Simulation summary

1. triclinic SnCs3PSe7 (No. 2): r2SCAN+rVV10 first-order pressure coefficient of the electronic gap 8.0 meV/GPa, calculated derivative of the band gap with respect to ln V -0.11 eV, modulus of hydrostatic compression 13.9 GPa
2. rhombohedral CoCaTl2F6 (No. 166): r2SCAN+U NN Co–F separation 2.05 Å, NN Ca–F separation 2.23 Å, NN Tl–F separation 2.97 Å
3. BiScIrO6 (P-31c): r2SCAN shifted to the HSE06 gap zero-frequency electronic refractive index 3.62, clamped-ion dielectric permittivity ε(∞) 13.1, index of refraction at 589 nm 2.23, zero-frequency electronic birefringence Δn(0) 0.117, birefringence value (Δn) at λ = 589 nm 1.381, direct-transition absorption onset at α = 1 × 10⁴ cm⁻¹ 0.71 eV
4. orthorhombic Zn2Ni8As (No. 71): r2SCAN occupation n_3d per Ni atom 8.9, centre of gravity of the occupied Ni 3d states with respect to the Fermi energy -1.74 eV, occupation n_3d per Zn atom 10, centre of gravity of the occupied Zn 3d states with respect to the Fermi energy -7.18 eV, occupation n_4s per As atom 1.6, centre of gravity of the occupied As 4s states with respect to the Fermi energy -12.77 eV
5. orthorhombic BaB2S4 (No. 66): r2SCAN occupation n_5p per Ba atom 6.0, occupied Ba 5p band center relative to the valence band maximum -12.14 eV, occupation n_2p per B atom 2.3, occupation n_3p per S atom 4.6, occupied S 3p band center relative to the valence band maximum -2.49 eV
6. tetragonal Sn2CuPtLa (No. 129): r2SCAN average volume per atom 22 Å³ per atom
7. trigonal SnAlSbO6 (No. 163): r2SCAN average electron effective mass 0.28 m0
8. monoclinic Ca2YbB2O6 (No. 12): r2SCAN PDOS(EF) of calcium 3d orbitals per eV per atom of Ca 0.007, PDOS(EF) of ytterbium 5d orbitals per eV per atom of Yb 0.004, PDOS(EF) of ytterbium 4f orbitals per eV per atom of Yb 1.93, PDOS(EF) of boron 2p orbitals per eV per atom of B 0.003, PDOS(EF) of oxygen 2p orbitals per eV per atom of O 0.004